Computed values

crystal, symmetry, case, method, remark, result
clean β-Si3N4(0001) surface, -, "O atom (bonded to C and Si, and to Si of the surface; O-C 1.49 Å, O-Si 1.85 Å, O-surface Si 1.75 Å) of intact adsorbed Si(OEt)4, θ = 0.67 nm⁻²", r²SCAN ΔSCF on r²SCAN+rVV10 geometries, "not checked against measurements; the surface is metastable, as it has a lower form; partly dissociated, with a bond stretched by over 18%", O 1s core-electron binding energy shift (ΔCEBE) relative to O bonded to C and Si in the free TEOS molecule 1.61 eV; initial-state part of the O 1s shift (relative to O bonded to C and Si in gaseous Si(OEt)4) 3.11 eV; final-state (screening) part of the O 1s shift (relative to O bonded to C and Si in gaseous Si(OEt)4) -1.50 eV
"In-Ga-Zn oxide (amorphous, 10:1:1 metal atomic ratio)", -, "O atom (neighbours In at 2.11 Å (which has 5 O), In at 2.17 Å (5 O), In at 2.17 Å (6 O), In at 2.18 Å (6 O)), quenched, defect-free, sample ID 6", r²SCAN ΔSCF, not checked against measurements; a learned potential made the glass, "EB(O 1s) − ⟨EB(O 1s, defect-free film)⟩ 0.31 eV"
HfO2/SiO2 on Si(110), -, O atom (bonded to 2 Si at 1.62 to 1.63 Å with an angle of 132°; 2.6 Å from the defect's centre; 2.2 Å into the amorphous SiO2 from the SiO2/HfO2 interface nearest the channel's upper face) at an O vacancy (charge 0; 1.0 Å into the amorphous SiO2 from the SiO2/HfO2 interface nearest the channel's upper face) in a stack, HSE06 ΔSCF, atoms' shifts narrowly missed their lab check; one small model of the interface, change in the same atom's O 1s binding energy on introducing the defect -0.63 eV
zinc-blende GaP, F-43m, "Mg on Ga's site next to O on P's site, charge 0, atom: O with 1 Mg at 2.10 Å and 3 Ga at 2.13 to 2.14 Å, part of the defect", HSE06 ΔSCF on r²SCAN geometries, such values missed their lab check; one k-point can split like atoms by about 0.3 eV, O 1s XPS chemical shift vs. O on the P site (q = +1) 0.10 eV